DFT results

When an H atom (neighbours Zn at 1.64 Å (which has 3 O); nearest O at 2.53 and 2.71 Å) with the most spin in its sphere at an O vacancy holding two H (charge +1; as two H on metals; the missing O was bonded to 2 Ga and 2 Zn; nearest metals Ga at 1.8 Å, Zn at 2.1 Å, Ga at 2.7 Å, Zn at 3.0 Å and Zn at 3.6 Å) in low-density amorphous InGaZnO4 (5.24 g/cm³) is calculated with HSE06 on r2SCAN geometries (remark: a learned potential made the glass; the structure isn't a minimum in HSE06; this form is never the stable one in HSE06), the isotropic hyperfine constant A_iso of ¹H is 938 MHz, the smallest-magnitude eigenvalue of the ¹H hyperfine matrix is 936 MHz, the ¹H A-tensor principal value (middle by absolute value) is 937 MHz and the strongest principal hyperfine coupling to the hydrogen-1 nucleus is 941 MHz. We ran HSE06 on r2SCAN geometries on an H atom (neighbours Zn at 1.67 Å (which has 4 O), Zn at 1.72 Å (3 O); nearest O at 2.33 and 2.37 Å) at interstitial H (charge 0; as H on metal; nearest metals Zn at 1.7 Å, Zn at 1.7 Å, Zn at 2.5 Å, Zn at 2.9 Å and Zn at 3.0 Å) in amorphous indium-zinc oxide (1:5 In:Zn) (remark: a learned potential made the glass; the structure isn't a minimum in HSE06; this form is never the stable one in HSE06) and found that its isotropic hyperfine constant A_iso of ¹H is 695 MHz, its smallest-magnitude eigenvalue of the ¹H hyperfine matrix is 693 MHz, its ¹H A-tensor principal value (middle by absolute value) is 696 MHz and its strongest principal hyperfine coupling to the hydrogen-1 nucleus is 697 MHz. When an H atom (neighbours In at 2.25 Å (which has 4 O); nearest O at 2.32 and 2.63 Å) with the most spin in its sphere at interstitial H (charge 0; as H on metal; nearest metals In at 2.2 Å, Ga at 2.7 Å, Ga at 2.9 Å, Zn at 3.0 Å and Zn at 3.0 Å) in amorphous In-Ga-Zn oxide (In:Ga:Zn = 1:3:2) is calculated with r2SCAN (remark: a learned potential made the glass; this form is never the stable one in HSE06), the isotropic hyperfine constant A_iso of ¹H is 1226 MHz, the smallest-magnitude eigenvalue of the ¹H hyperfine matrix is 1224 MHz, the ¹H A-tensor principal value (middle by absolute value) is 1225 MHz and the strongest principal hyperfine coupling to the hydrogen-1 nucleus is 1228 MHz. When an H atom (neighbours Ga at 1.60 Å (which has 3 O), Ga at 1.97 Å (4 O); nearest O at 2.30 and 2.52 Å) at an O vacancy holding one H (charge 0; as H on metal; the missing O was bonded to 3 Ga; nearest metals Ga at 1.8 Å, Ga at 1.9 Å, Ga at 2.3 Å, Zn at 3.1 Å and Zn at 3.2 Å) in amorphous Ga-Zn oxide (Ga:Zn = 1:1) is calculated with r2SCAN (remark: not checked against measurements; a learned potential made the glass; this form is never the stable one in HSE06), the isotropic hyperfine constant A_iso of ¹H is 6.7 MHz, the smallest-magnitude eigenvalue of the ¹H hyperfine matrix is 4.7 MHz, the ¹H A-tensor principal value (middle by absolute value) is 5.7 MHz and the strongest principal hyperfine coupling to the hydrogen-1 nucleus is 9.7 MHz. We ran r2SCAN on an H atom (neighbours Ga at 1.68 Å (which has 4 O), In at 1.88 Å (4 O); nearest O at 2.43 and 2.44 Å) at an O vacancy holding one H (charge 0; as H on metal; the missing O was bonded to 2 In and 1 Ga; nearest metals In at 2.0 Å, In at 2.1 Å, In at 3.4 Å, In at 3.5 Å and In at 3.7 Å) in amorphous indium-gallium oxide (3:1 In:Ga) (remark: not checked against measurements; a learned potential made the glass; this form is never the stable one in HSE06) and found that its isotropic hyperfine constant A_iso of ¹H is 12.1 MHz, its smallest-magnitude eigenvalue of the ¹H hyperfine matrix is 10.8 MHz, its ¹H A-tensor principal value (middle by absolute value) is 11.0 MHz and its strongest principal hyperfine coupling to the hydrogen-1 nucleus is 14.6 MHz. When an H atom (neighbours Ga at 1.64 Å (which has 3 O), Zn at 1.80 Å (4 O); nearest O at 2.60 and 2.60 Å) at an O vacancy holding one H (charge 0; as H on metal; the missing O was bonded to 1 In, 1 Ga and 1 Zn; nearest metals Zn at 1.9 Å, Ga at 1.9 Å, In at 2.2 Å, Ga at 3.3 Å and Ga at 3.8 Å) in amorphous In-Ga-Zn oxide (In:Ga:Zn = 3:2:1) is calculated with r2SCAN (remark: not checked against measurements; a learned potential made the glass; this form is never the stable one in HSE06), the isotropic hyperfine constant A_iso of ¹H is 39.4 MHz, the smallest-magnitude eigenvalue of the ¹H hyperfine matrix is 37.7 MHz, the ¹H A-tensor principal value (middle by absolute value) is 37.8 MHz and the strongest principal hyperfine coupling to the hydrogen-1 nucleus is 42.7 MHz. When an H atom (no metal; nearest O at 2.10 and 2.52 Å) with the most spin in its sphere at interstitial H (charge 0; as unbonded H; nearest metals Zn at 2.3 Å, Ga at 2.5 Å, Zn at 2.7 Å, Ga at 2.7 Å and In at 2.7 Å) in In-Ga-Zn oxide (amorphous, 1:2:1 metal atomic ratio) is calculated with LAK on r2SCAN geometries (remark: a learned potential made the glass; this form is never the stable one in HSE06), the isotropic hyperfine constant A_iso of ¹H is 1268 MHz, the smallest-magnitude eigenvalue of the ¹H hyperfine matrix is 1263 MHz, the ¹H A-tensor principal value (middle by absolute value) is 1270 MHz and the strongest principal hyperfine coupling to the hydrogen-1 nucleus is 1273 MHz. When an H atom (neighbours Ga at 1.59 Å (which has 3 O), Ga at 2.02 Å (4 O); nearest O at 2.73 and 2.74 Å) at an O vacancy holding two H (charge +1; as one H on metal and a hydroxyl; the missing O was bonded to 3 Ga; nearest metals Ga at 1.9 Å, Ga at 1.9 Å, Ga at 2.5 Å, Ga at 3.3 Å and Ga at 3.5 Å) in glassy Ga2O3 is calculated with r2SCAN (remark: not checked against measurements; a learned potential made the glass; this form is never the stable one in HSE06), the isotropic hyperfine constant A_iso of ¹H is 4.9 MHz, the smallest-magnitude eigenvalue of the ¹H hyperfine matrix is 0.7 MHz, the ¹H A-tensor principal value (middle by absolute value) is 1.1 MHz and the strongest principal hyperfine coupling to the hydrogen-1 nucleus is 12.8 MHz. When an H that isn't a hydroxyl's at an O vacancy holding one H (charge 0; with one electron trapped on metals) in amorphous indium-gallium oxide (1:1 In:Ga) is calculated with HSE06 on r2SCAN geometries (remark: not checked against measurements; a learned potential made the glass; such forms are almost never the stable ones; some sites may ionize in a larger cell), the mean value of the isotropic ¹H hyperfine parameter over 5 sites is 15 MHz, the lowest of 5 site values of the isotropic ¹H hyperfine parameter is 5 MHz, the ¹H Fermi contact hyperfine coupling (highest of 5 sites) is 32 MHz and the 1σ spread in A_iso(¹H) across 5 sites is 10 MHz. When an H atom (neighbours Ga at 1.57 Å (which has 3 O); nearest O at 2.66 and 2.73 Å) at an O vacancy holding one H (charge 0; as H on metal; the missing O was bonded to 1 In and 2 Ga; nearest metals Ga at 1.9 Å, In at 2.1 Å, Ga at 2.1 Å, Ga at 3.1 Å and Ga at 3.6 Å) in amorphous indium-gallium oxide (1:5 In:Ga) is calculated with r2SCAN (remark: not checked against measurements; a learned potential made the glass; this form is never the stable one in HSE06), the isotropic hyperfine constant A_iso of ¹H is 69.7 MHz, the smallest-magnitude eigenvalue of the ¹H hyperfine matrix is 63.8 MHz, the ¹H A-tensor principal value (middle by absolute value) is 65.2 MHz and the strongest principal hyperfine coupling to the hydrogen-1 nucleus is 80.3 MHz. We ran LAK on r2SCAN geometries on an H atom (neighbours Ga at 1.67 Å (which has 4 O), Ga at 1.94 Å (4 O); nearest O at 2.43 and 2.52 Å) at an O vacancy holding two H (charge +1; as one H on metal and a hydroxyl; the missing O was bonded to 3 Ga; nearest metals Ga at 1.8 Å, Ga at 1.9 Å, Ga at 2.3 Å, Zn at 2.8 Å and Ga at 3.0 Å) in amorphous gallium-zinc oxide (5:1 Ga:Zn) (remark: not checked against measurements; a learned potential made the glass; this form is never the stable one in HSE06) and found that its isotropic hyperfine constant A_iso of ¹H is 19.4 MHz, its smallest-magnitude eigenvalue of the ¹H hyperfine matrix is 16.4 MHz, its ¹H A-tensor principal value (middle by absolute value) is 17.2 MHz and its strongest principal hyperfine coupling to the hydrogen-1 nucleus is 24.6 MHz. We ran HSE06 on r2SCAN geometries on an H atom (neighbours Ga at 1.94 Å (which has 4 O), Ga at 2.15 Å (4 O); nearest O at 2.29 and 2.37 Å; H at 0.910 Å) at an O vacancy holding two H (charge +1; as H2; the missing O was bonded to 4 Ga; nearest metals Ga at 1.9 Å, Ga at 2.2 Å, Ga at 2.3 Å, Ga at 2.3 Å and Ga at 3.3 Å) in amorphous indium-gallium oxide (1:2 In:Ga) (remark: not checked against measurements; a learned potential made the glass; this form is never the stable one in HSE06) and found that its isotropic hyperfine constant A_iso of ¹H is 314 MHz, its smallest-magnitude eigenvalue of the ¹H hyperfine matrix is 307 MHz, its ¹H A-tensor principal value (middle by absolute value) is 309 MHz and its strongest principal hyperfine coupling to the hydrogen-1 nucleus is 327 MHz. We ran LAK on r2SCAN geometries on an H atom (neighbours Zn at 1.69 Å (which has 4 O), In at 2.06 Å (5 O); nearest O at 2.23 and 2.48 Å) with the most spin in its sphere at interstitial H (charge 0; as H on metal; nearest metals Zn at 1.7 Å, In at 2.1 Å, In at 2.5 Å, Zn at 2.9 Å and Zn at 3.0 Å) in amorphous indium-zinc oxide (1:2 In:Zn) (remark: a learned potential made the glass; the structure isn't a minimum in HSE06; this form is never the stable one in HSE06) and found that its isotropic hyperfine constant A_iso of ¹H is 614 MHz, its smallest-magnitude eigenvalue of the ¹H hyperfine matrix is 612 MHz, its ¹H A-tensor principal value (middle by absolute value) is 613 MHz and its strongest principal hyperfine coupling to the hydrogen-1 nucleus is 617 MHz. We ran r2SCAN on an H atom (neighbours Ga at 1.66 Å (which has 3 O), Zn at 1.70 Å (3 O); nearest O at 2.67 and 2.81 Å) at an O vacancy holding one H (charge 0; as H on metal; the missing O was bonded to 1 Ga and 2 Zn; nearest metals Ga at 1.8 Å, Zn at 2.1 Å, Zn at 2.7 Å, Zn at 2.8 Å and Zn at 3.7 Å) in In-Ga-Zn oxide (amorphous, 1:1:2 metal atomic ratio) (remark: not checked against measurements; a learned potential made the glass; it may ionize in a larger cell; this form is never the stable one in HSE06) and found that its isotropic hyperfine constant A_iso of ¹H is 16.5 MHz, its smallest-magnitude eigenvalue of the ¹H hyperfine matrix is 15.0 MHz, its ¹H A-tensor principal value (middle by absolute value) is 15.3 MHz and its strongest principal hyperfine coupling to the hydrogen-1 nucleus is 19.4 MHz. When an H atom (neighbours Ga at 1.66 Å (which has 4 O), Zn at 1.78 Å (3 O); nearest O at 2.56 and 2.65 Å) at an O vacancy holding one H (charge 0; as H on metal; the missing O was bonded to 2 Ga and 1 Zn; nearest metals Zn at 1.9 Å, Ga at 2.0 Å, Ga at 2.0 Å, Zn at 2.5 Å and Ga at 3.3 Å) in amorphous Ga-Zn oxide (Ga:Zn = 1:2) is calculated with HSE06 on r2SCAN geometries (remark: not checked against measurements; a learned potential made the glass; it may ionize in a larger cell; this form is never the stable one in HSE06), the isotropic hyperfine constant A_iso of ¹H is 45.4 MHz, the smallest-magnitude eigenvalue of the ¹H hyperfine matrix is 37.0 MHz, the ¹H A-tensor principal value (middle by absolute value) is 39.8 MHz and the strongest principal hyperfine coupling to the hydrogen-1 nucleus is 59.5 MHz. When an H atom (neighbours In at 2.12 Å (which has 6 O); nearest O at 1.87 and 2.76 Å) with the most spin in its sphere at interstitial H (charge 0; as H on metal; nearest metals In at 2.1 Å, Ga at 2.7 Å, In at 2.8 Å, In at 3.2 Å and Ga at 3.2 Å) in amorphous indium-gallium oxide (2:1 In:Ga) is calculated with HSE06 on r2SCAN geometries (remark: a learned potential made the glass; the structure isn't a minimum in HSE06; this form is never the stable one in HSE06), the isotropic hyperfine constant A_iso of ¹H is 984 MHz, the smallest-magnitude eigenvalue of the ¹H hyperfine matrix is 979 MHz, the ¹H A-tensor principal value (middle by absolute value) is 983 MHz and the strongest principal hyperfine coupling to the hydrogen-1 nucleus is 989 MHz. We ran LAK on r2SCAN geometries on an H atom (neighbours Zn at 1.73 Å (which has 4 O), Zn at 1.79 Å (4 O); nearest O at 2.27 and 2.48 Å) with the most spin in its sphere at interstitial H (charge 0; as H on metal; nearest metals Zn at 1.7 Å, Zn at 1.8 Å, Zn at 2.4 Å, Zn at 2.7 Å and Zn at 3.4 Å) in amorphous gallium-zinc oxide (1:5 Ga:Zn) (remark: a learned potential made the glass; the structure isn't a minimum in HSE06; this form is never the stable one in HSE06) and found that its isotropic hyperfine constant A_iso of ¹H is 602 MHz, its smallest-magnitude eigenvalue of the ¹H hyperfine matrix is 600 MHz, its ¹H A-tensor principal value (middle by absolute value) is 602 MHz and its strongest principal hyperfine coupling to the hydrogen-1 nucleus is 603 MHz. We ran r2SCAN on an H that isn't a hydroxyl's at interstitial H (charge 0; with a neutral H atom or a hole on O) in amorphous In-Ga-Zn oxide (In:Ga:Zn = 2:1:2) (remark: a learned potential made the glass; such forms are almost never the stable ones; most sites ionize in HSE06) and found that its mean value of the isotropic ¹H hyperfine parameter over 6 sites is 784 MHz, its lowest of 6 site values of the isotropic ¹H hyperfine parameter is 534 MHz, its ¹H Fermi contact hyperfine coupling (highest of 6 sites) is 983 MHz and its 1σ spread in A_iso(¹H) across 6 sites is 159 MHz. We ran LAK on r2SCAN geometries on an H that isn't a hydroxyl's at interstitial H (charge 0; with a neutral H atom or a hole on O) in amorphous In-Ga-Zn oxide (In:Ga:Zn = 2:1:3) (remark: a learned potential made the glass; such forms are almost never the stable ones; most sites ionize in HSE06) and found that its mean value of the isotropic ¹H hyperfine parameter over 4 sites is 607 MHz, its lowest of 4 site values of the isotropic ¹H hyperfine parameter is 397 MHz, its ¹H Fermi contact hyperfine coupling (highest of 4 sites) is 929 MHz and its 1σ spread in A_iso(¹H) across 4 sites is 247 MHz. We ran LAK on r2SCAN geometries on an H atom (neighbours Zn at 1.63 Å (which has 3 O), Zn at 1.87 Å (4 O), In at 2.42 Å (5 O); nearest O at 2.20 and 2.65 Å) at interstitial H (charge 0; as H on metal; nearest metals Zn at 1.6 Å, Zn at 1.9 Å, In at 2.4 Å, Zn at 3.1 Å and Zn at 3.2 Å) in amorphous In-Zn oxide (In:Zn = 1:1) (remark: a learned potential made the glass; the structure isn't a minimum in HSE06; this form is never the stable one in HSE06) and found that its isotropic hyperfine constant A_iso of ¹H is 438 MHz, its smallest-magnitude eigenvalue of the ¹H hyperfine matrix is 437 MHz, its ¹H A-tensor principal value (middle by absolute value) is 438 MHz and its strongest principal hyperfine coupling to the hydrogen-1 nucleus is 440 MHz. We ran HSE06 on r2SCAN geometries on an H atom (neighbours Zn at 1.76 Å (which has 4 O), Zn at 1.88 Å (5 O); nearest O at 2.26 and 2.57 Å) at interstitial H (charge 0; as H on metal; nearest metals Zn at 1.8 Å, Zn at 1.9 Å, Zn at 2.9 Å, Zn at 2.9 Å and Ga at 3.2 Å) in In-Ga-Zn oxide (amorphous, 1:1:4 metal atomic ratio) (remark: a learned potential made the glass; this form is never the stable one in HSE06) and found that its isotropic hyperfine constant A_iso of ¹H is 876 MHz, its smallest-magnitude eigenvalue of the ¹H hyperfine matrix is 874 MHz, its ¹H A-tensor principal value (middle by absolute value) is 876 MHz and its strongest principal hyperfine coupling to the hydrogen-1 nucleus is 877 MHz. When an H that isn't a hydroxyl's at an O vacancy holding one H (charge 0; with one electron trapped on metals) in amorphous Ga-Zn oxide (Ga:Zn = 2:1) is calculated with r2SCAN (remark: not checked against measurements; a learned potential made the glass; such forms are almost never the stable ones; some sites may ionize in a larger cell), the mean value of the isotropic ¹H hyperfine parameter over 14 sites is 52 MHz, the lowest of 14 site values of the isotropic ¹H hyperfine parameter is 1 MHz, the ¹H Fermi contact hyperfine coupling (highest of 14 sites) is 146 MHz, the 1σ spread in A_iso(¹H) across 14 sites is 53 MHz, the isotropic ¹H hyperfine coupling (mean over the 6 sites where it's bonded to 2 Ga) is 82 MHz and the isotropic ¹H hyperfine coupling (mean over the 7 sites where it's bonded to 1 Ga and 1 Zn) is 28 MHz. We ran r2SCAN on an H atom (neighbours Zn at 1.69 Å (which has 4 O), In at 2.20 Å (5 O); nearest O at 2.42 and 2.42 Å) with the most spin in its sphere at interstitial H (charge 0; as H on metal; nearest metals Zn at 1.7 Å, In at 2.2 Å, Zn at 2.6 Å, Ga at 3.0 Å and Ga at 3.2 Å) in In-Ga-Zn oxide (amorphous, 5:1:3 metal atomic ratio) (remark: a learned potential made the glass; the structure isn't a minimum in HSE06; this form is never the stable one in HSE06) and found that its isotropic hyperfine constant A_iso of ¹H is 862 MHz, its smallest-magnitude eigenvalue of the ¹H hyperfine matrix is 859 MHz, its ¹H A-tensor principal value (middle by absolute value) is 861 MHz and its strongest principal hyperfine coupling to the hydrogen-1 nucleus is 866 MHz. When an H atom (neighbours Zn at 1.71 Å (which has 4 O), Zn at 2.13 Å (4 O); nearest O at 2.48 and 2.51 Å) with the most spin in its sphere at interstitial H (charge 0; as H on metal; nearest metals Zn at 1.7 Å, Zn at 2.1 Å, Zn at 2.5 Å, Zn at 2.8 Å and Zn at 3.1 Å) in amorphous indium-zinc oxide (1:3 In:Zn) is calculated with r2SCAN (remark: a learned potential made the glass; the structure isn't a minimum in HSE06; this form is never the stable one in HSE06), the isotropic hyperfine constant A_iso of ¹H is 783 MHz, the smallest-magnitude eigenvalue of the ¹H hyperfine matrix is 781 MHz, the ¹H A-tensor principal value (middle by absolute value) is 783 MHz and the strongest principal hyperfine coupling to the hydrogen-1 nucleus is 784 MHz.